DFT results

compound  system  method  remark  ¹¹⁵In quadrupole coupling C_Q (eQV_zz/h) [MHz]  quadrupolar asymmetry parameter η$_Q$
amorphous InGaZnO4  In atom (bonded to 5 O; 3.31 Å from the defect) at an O vacancy (charge 0; the missing O was bonded to 1 In, 1 Ga and 2 Zn; nearest metals Ga at 1.7 Å, Zn at 1.8 Å, Zn at 2.3 Å, In at 2.4 Å and Zn at 3.2 Å)  r2SCAN  such values missed their lab check, which had only other elements; a learned potential made the glass  282  0.51